Formula; Space group; Case; Method; Result
MgPt2Ga2; P-3m1; (01-11) surface, slab: large; DFT-r2SCAN; "adsorption energy of OH by r2SCAN -0.27 eV; adsorption energy of OOH by r2SCAN 3.11 eV; adsorption energy of OH less that of OOH by r2SCAN -3.375 eV"
Ti2TaSe4; C2/m, No. 12; -; DFT-r2SCAN; "density 7.11 g/cm³; energy above competing phases 120 meV/atom; cohesive energy 5.01 eV/atom; states at Fermi level 0.42 per eV per atom"